First-principles data

Task: estimate the rev-vdW-DF2 result for the splitting of surface-bound BH into adsorbed boron and hydrogen atoms on Mo(321) (remark: this method missed its lab check).
Answer: forward activation barrier from the adsorbed reactant 0.39 eV

Task: estimate the optB88-vdW//rev-vdW-DF2 result for the reaction Ru(hfac)2(CO)2* → Ru(CF3C(O)CC(CF3)O)(hfac)(CO)2* + H* on Ru(0001) (hfac: hexafluoroacetylacetonate) (remark: the same calculation in rev-vdW-DF2 missed its lab check).
Answer: forward activation barrier from the adsorbed reactant 1.27 eV and Ea,app (from the gas-phase reactant) -2.21 eV